LiPdRhF6 in P-31c
functional: r2SCAN meta-GGA
magnetic moment per atom: 0.00 μB per atom

hexagonal lanthanum nickel phosphide (LaNiP) in P-6m2
functional: r2SCAN meta-GGA
density: 6.60 g/cc
energy relative to competing phases: 19 meV per atom
cohesive energy: 5.25 eV per atom
density of states at the Fermi level: 0.44 per eV per atom

Pd3H2 in P-3m1
functional: r2SCAN meta-GGA
density: 10.73 g/cc
energy relative to competing phases: 26 meV per atom
cohesive energy: 3.46 eV per atom
density of states at the Fermi level: 0.25 per eV per atom

monoclinic LiGeTaO5 in Cc
functional: r2SCAN meta-GGA
density: 5.54 g/cc
energy relative to competing phases: 15 meV per atom
cohesive energy: 5.96 eV per atom

tetragonal lanthanum gold oxide (LaAu5O8) in I-4
functional: r2SCAN meta-GGA
density: 10.78 g/cc
energy relative to competing phases: 36 meV per atom
cohesive energy: 3.92 eV per atom

TlAcSe2 in R-3m
functional: r2SCANh
theoretical bandgap: 2.73 eV

K2SbF5 in Cmcm
functional: r2SCAN+rVV10
magnetic moment per atom: 0.00 μB per atom

orthorhombic rubidium nickel palladium fluoride (RbNiPdF5) in Amm2
functional: r2SCAN+U
volume: 14.1 Å³ per atom

cubic lithium vanadium cobalt germanide (LiVCoGe) in F-43m
functional: DFT (PBE)
volume: 11.9 Å³ per atom

tetragonal NaBS2O8 in P-4
functional: G₀W₀@r2SCAN (without spin-orbit coupling, for such light atoms)
minimum vertical band gap from one-shot GW with spin-orbit coupling: 10.18 eV
theoretical energy difference between the lowest direct and fundamental quasiparticle gaps (G₀W₀ including spin–orbit coupling): 0.18 eV

tetragonal thallium strontium tantalum oxide (TlSrTaO4) in P4/nmm
functional: HSE06 hybrid DFT
theoretical bandgap: 3.13 eV

Sm2CoGa3 in Pmm2
functional: r2SCAN meta-GGA
ΔH_f: -0.54 eV per atom

trigonal vanadium technetium chloride (VTcCl6) in P-31c
functional: r2SCAN+U+rVV10
maximum on-site magnetic moment: 2.31 μB
magnetisation μ_0M: 0.00 T
energy change from FM to the most stable non-FM ordering: -78 meV per magnetic atom

LaMnN2 in I-42d
functional: DFT (PBE)
volume: 13.8 Å³ per atom

rhombohedral intermetallic La2Co17 in R-3m
functional: DFT (PBE)
theoretical bandgap: 0.00 eV

hexagonal cesium sodium bismuth telluride (Cs6NaBiTe) in P-6
functional: DFT (PBE)
ΔH_f: -0.48 eV per atom